r2SCAN gives calcium hexaluminate [#186] a valence-band separation Ev1 − Ev2 of 0.00 eV.

r2SCAN+rVV10 gives C9H10AgNO2 [P21] a valence-band separation Ev1 − Ev2 of 0.12 eV.

r2SCAN+rVV10 gives tetrachloroplumbane [#15] a valence-band separation Ev1 − Ev2 of 0.00 eV.

r2SCAN gives RbLiZn₂O₃ [#136] a valence-band separation Ev1 − Ev2 of 0.00 eV.

r2SCAN+rVV10 predicts that C₉H₇BrN₂O₄ [#4] has a valence-band separation Ev1 − Ev2 of 0.29 eV.

r2SCAN+rVV10 predicts that C20H22B2N2O14 [P-1] has a valence-band separation Ev1 − Ev2 of 0.04 eV.

r2SCAN gives Mg₂TaNi₃Sb₃ [#9] a valence-band separation Ev1 − Ev2 of 0.00 eV.

r2SCAN+rVV10 predicts that BaGa₂Se₄ [#97] has a valence-band separation Ev1 − Ev2 of 0.00 eV.

r2SCAN+rVV10 predicts that Ge₂TeS₂ [#9] has a valence-band separation Ev1 − Ev2 of 0.16 eV.

r2SCAN gives LiNbO3-type ZnTiO3 [R3c] a valence-band separation Ev1 − Ev2 of 0.00 eV.

r2SCAN predicts that Zn₄P₆N₁₂Te [#217] has a valence-band separation Ev1 − Ev2 of 0.00 eV.

r2SCAN+rVV10 gives K₂CuP₃S₉ [#14] a valence-band separation Ev1 − Ev2 of 0.00 eV.

r2SCAN gives BaTi(AsO₄)₂ [#147] a valence-band separation Ev1 − Ev2 of 0.00 eV.

r2SCAN+rVV10 gives ordered TlSr₀.₅Ca₀.₅Br₃ [#146] a valence-band separation Ev1 − Ev2 of 0.01 eV.

r2SCAN gives Sr₃Si₄P₆ [#11] a valence-band separation Ev1 − Ev2 of 0.13 eV.

r2SCAN+rVV10 predicts that KAg₃Te₂ [#12] has a valence-band separation Ev1 − Ev2 of 0.08 eV.